formula, symmetry, system, theory, conduction-band effective mass [m0], lab value
ScLiH2F2, R3m, -, PBE+D3(BJ), 3.68, -
GeHf2O6, C222, (100) in-plane biaxial strain of +2%, PBE, 0.67, -
Zn4Ta2O9, P-3c1, -, r2SCAN, 0.53, -
ordered Cd0.5Zn0.5S, P3m1, uniaxially strained by +1.5% along [1-100], GLLB-SC, 0.18, -
C40 chromium disilicide, P6222, -, PBE, 0.84, "electron mass 7 m_e (C40, density-of-states, approximate)"
elpasolite Na2LiAlH6, -, "uniaxial [110] strain of +2%, laterally clamped", r2SCAN, 0.52, -
strontium selenogallate, Cccm, -, GLLB-SC, 0.39, -
NaCuO, P4/mmm, -, PBEsol, 0.55, -